DFT results

Q: What does r2SCAN+rVV10 give for initially bare monoclinic ZrO2(-111), after replacing 1.5 O per nm² by S (1.33 nm² cell) (remark: from a provisional projection)?
A: The mean ICOHP of the intact back bonds to O before the modification (surface Zr bonded to 1 S of the added atoms) is -4.44 eV and the mean ICOHP of the intact back bonds to O after the modification (surface Zr bonded to 1 S of the added atoms) is -4.53 eV.

Q: What does BEEF-vdW on rescaled rev-vdW-DF2 geometries give for O-substituted Rh(100) (one host atom replaced in the top layer) (oxygen relaxes away from the ideal site) (remark: the same calculation in rev-vdW-DF2 missed its lab check on pure metals)?
A: The substitution energy (O taken from gaseous H2O minus H2, Rh returned to solid Rh) is 0.89 eV and the segregation energy (from the like site 3.7 Å deep, negative if this site is favored) is -2.83 eV.

Q: What does RPBE give for substitutional S on the Cu sublattice at the Σ5 (310)/[001] STGB in θ-CuAl2 (Γ = 1/0.91 atoms/nm²) (remark: not checked against measurements)?
A: The Rice-Wang change in the work of separation per solute atom (negative if embrittling) (solute at its most stable site on either fracture surface) is -1.68 eV.

Task: estimate the transition-state theory on PBE0-D3(BJ) result for the gas-phase reaction Zr(vinyl)Cl3 → ZrHCl3 + C2H2 (remark: not checked against measurements; the saddle lies below the separated products).
Answer: log10 of the high-pressure rate constant in s⁻¹ (200 °C) -7.1, log10 of the high-pressure rate constant in s⁻¹ (300 °C) -3.6 and log10 of the high-pressure rate constant in s⁻¹ (400 °C) -1.0

Q: What does r2SCAN + one-dimensional multiphonon theory with HSE06 coupling give for Cr(Ga) in GaN (overall spin moment 2 μB when the defect charge is +1, 3 μB when it is 0) (remark: other routes probably dominate; such values missed their lab check badly, and real capture can be far faster)?
A: The direct multiphonon capture cross-section at 300 K (electron capture at charge +1) is 1.5e-16 cm².

Task: estimate the LC-ωPBE-D3(BJ)/SMD//B3LYP-D4 result for the Si–O bond-breaking reaction of water with Si(OSiH3)2F-OSiH3 (a cluster mimicking SiO2) promoted by F⁻(aq) (3 additional explicit H₂O, etchant at 1 mol L⁻¹, associative reaction path) (remark: this method missed its lab check).
Answer: Gibbs energy of the reactant complex relative to the separated reactants (25 °C) 24.0 kJ/mol, Gibbs energy of the first transition state relative to the separated reactants (Si-O forms, 25 °C) 52.3 kJ/mol, Gibbs energy of the first intermediate relative to the separated reactants (adduct, 25 °C) 38.9 kJ/mol, Gibbs energy of the second transition state relative to the separated reactants (2 H transfers, 25 °C) 47.6 kJ/mol, Gibbs energy of the second intermediate relative to the separated reactants (adduct, 25 °C) 37.9 kJ/mol and Gibbs energy of the third transition state relative to the separated reactants (Si-O breaks and H transfer, 25 °C) 47.4 kJ/mol

Task: estimate the RPBE on rescaled r2SCAN geometries result for a freestanding 1.21-nm-diameter nanowire oriented along the [110] direction of IrAl (Pm-3m, cubic) (36 atoms per unit cell, composition Al18Ir18) (remark: functionals differ widely on its moments).
Answer: largest atomic magnetic moment 0.21 μB, lowest atomic magnetic moment (negative if opposed to the largest) 0.00 μB and net sum of the atomic magnetic moments (per 36-atom cell) 0.83 μB

Task: estimate the HSE06 result for Re(Si) in 4H-SiC (P63mc, hexagonal) (Wyckoff 2b site, 4-fold coordinated by C, mean neighbour distance 1.89 Å) (remark: spin-orbit coupling matters here, and is left out; less sure for a partly filled d or f shell; the host's gap may be too narrow).
Answer: transition level above valence band (+1/0) 1.93 eV, transition level below conduction band (+1/0) 1.21 eV, transition level above valence band (0/-1) 2.61 eV and transition level below conduction band (0/-1) 0.53 eV